DFT (PBEsol) gives Sr3AsP (space group Pmmn) an electron band mass of 0.18 m0.

MS-B86bl predicts that TaCuSi2 (space group P4/nmm) has an E_form of -0.32 eV/atom.

r2SCAN+rVV10+SOC gives AgCuHgSnTe4 (space group I-4) (at 4 GPa) a volume of 29.3 Å³/atom.

PET-MAD-S 1.6 (machine-learned potential) predicts that tetragonal Sc₃S₄ (space group I4/mmm) has an incompressibility of 81 GPa.

MN15 predicts that Cu2ZnGeTe4 (space group I-42m) has a calculated energy gap of 1.88 eV.

PET-MAD-S 1.6 (machine-learned potential) gives tetragonal LaTiAs (space group P4/nmm) (remark: without LO-TO splitting) a highest optical phonon frequency at Γ of 265 cm-1.

BEEF-vdW predicts that trigonal SrMn₂F₆ (space group P3̄1m) has a largest atomic spin magnetic moment of 4.603 μ_B.

DFT-LDA gives tetragonal MgLa₃Y₂ (space group P4/mmm) (uniaxial [110] strain of +1.5%) a volume of 31.7 Å³/atom.